First-principles data

the gas-phase dissociative ionization e⁻ + LaH(OiPr)2 → LaH(OiPr) + OiPr⁺ (rearranged) + 2 e⁻ | B2GP-PLYP-D3(BJ)//ωB97X-D3(BJ) (remark: not checked against measurements) | thermodynamic energy threshold E_thr at 0 K: 10.48 eV
gas-phase ion-pair formation e⁻ + SiCl3(NMe2) → SiCl3⁻ + NMe2⁺ (rearranged) + e⁻ | CCSD(T)//ωB97X-D3(BJ) (remark: not checked against measurements) | thermodynamic energy threshold E_thr at 0 K: 7.07 eV
gas-phase dissociative ionization e⁻ + Sn(OH)(iPr-amd) → Sn(OH)⁺ + iPr-amd + 2 e⁻, iPr-amd: N,N'-diisopropylacetamidinato | r2SCAN-D4//ωB97X-D3(BJ) (remark: not checked against measurements) | thermodynamic energy threshold E_thr at 0 K: 10.24 eV
gas-phase dissociative electron attachment e⁻ + Hf(NHMe)(NMe2)3 → Hf(NHMe)(NMe2)2 + NMe2⁻ | ωB97M-V//ωB97X-D3(BJ) (remark: not checked against measurements) | thermodynamic energy threshold E_thr at 0 K: 3.65 eV
gas-phase ion-pair formation e⁻ + HNsBu2 → CH3CHNHCH(CH3)CH2CH3⁺ + C2H5⁻ + e⁻, parent molecule: di-sec-butylamine | CCSD(T)//ωB97X-D3(BJ) (remark: not checked against measurements) | thermodynamic energy threshold E_thr at 0 K: 8.68 eV
gas-phase ion-pair formation e⁻ + LaCl3(PMe3) → LaCl2(PMe3)⁺ + Cl⁻ + e⁻ | r2SCAN-D4//ωB97X-D3(BJ) (remark: not checked against measurements) | thermodynamic energy threshold E_thr at 0 K: 6.91 eV
gas-phase dissociative ionization e⁻ + NbCl5(NHMe2) → NbCl4(NHMe2) + Cl⁺ + 2 e⁻ | ωB97M-V//ωB97X-D3(BJ) (remark: not checked against measurements) | thermodynamic energy threshold E_thr at 0 K: 15.71 eV
gas-phase dissociative electron attachment e⁻ + IrCp(NH3) → IrCp⁻ + NH3 | CCSD(T)//ωB97X-D3(BJ) (remark: not checked against measurements) | thermodynamic energy threshold E_thr at 0 K: 0.38 eV
gas-phase dissociative ionization e⁻ + MnCp(CO)(PH3) → Mn(CO)(PH3)⁺ + Cp + 2 e⁻ | ωB97M-V//ωB97X-D3(BJ) (remark: not checked against measurements; a ground state's spin is unsure) | thermodynamic energy threshold E_thr at 0 K: 9.12 eV
gas-phase dissociative ionization e⁻ + Hf(NH2)(NMe2)3 → Hf(NH2)(NMe2)2 + NMe2⁺ (rearranged) + 2 e⁻ | B2GP-PLYP-D3(BJ)//ωB97X-D3(BJ) (remark: not checked against measurements) | thermodynamic energy threshold E_thr at 0 K: 9.89 eV
gas-phase dissociative electron attachment e⁻ + TiPh(OMe)3 → TiPh(OMe)2⁻ + OCH3 | B2GP-PLYP-D3(BJ)//ωB97X-D3(BJ) (remark: not checked against measurements) | thermodynamic energy threshold E_thr at 0 K: 4.05 eV
gas-phase ion-pair formation e⁻ + Ge(OH)(OtBu) → Ge(OtBu)⁺ + OH⁻ + e⁻ | CCSD(T)//ωB97X-D3(BJ) (remark: not checked against measurements) | thermodynamic energy threshold E_thr at 0 K: 8.93 eV